With r2SCAN+rVV10, we obtain for a surface Ga atom (bonded to 3 N, and to Cl of the adsorbate; level with the adsorbate-free surface's top heavy atom) beside reacted HCl (split into Cl (on Ga) and H (on N)) on bare GaN (10-10) substrate (coverage 1.01 per nm²) (remark: other products may be lower) a min. Ga-N bond distance of 1.94 Å, a longest Ga–N bond length of 1.95 Å and a surface–adsorbate Ga–Cl bond length of 2.17 Å.